DFT results

With PBE, we obtain for NbTi₃O₈ (No. 10) (biaxially strained by -1% in the (010) plane) a strain energy Es of 2.715 meV per atom and a half-trace of the in-plane stress tensor (compression negative) of -3.556 GPa. Calculations on Ba₂PCl (No. 166) (uniaxial strain ∥ [112̄0]: -1.6%) with revPBE+D3(BJ) yield a calculated band-gap energy of 1.2 eV. Calculations on ordered W₀.₆Mo₀.₄Si₂ (No. 69) (sheared by +1.2% between the [100] and [001] axes) with r2SCAN yield a ⟨dNN⟩ of 2.586 Å, a distance from silicon to the closest atom in its first coordination shell of 2.573 Å and a maximum first-shell bond length around silicon of 2.633 Å. Calculations on Nb3WIr4Si4 (Pm) with PBEsol yield an average Ir-site bond length (4 nearest neighbors) of 2.404 Å. Calculations on Ti₂TaVSe₈ (No. 35) with PBE yield a calculated band-gap energy of 0.0 eV. With revPBE+D3(BJ), we obtain for zinc blende germanium carbide (No. 216) (biaxially strained by +1% in the (001) plane) a volume of 12 Å³/atom. With PBE, we obtain for TiTaNb₅N₇ (No. 107) (under an applied pressure of 4 GPa) a volume of 11 Å³/atom. With HSE06@PBE, we obtain for an atomically thin sheet of platinum(IV) oxide (biaxial in-plane strain ε = +1.6%) an electron affinity of 4.9 eV.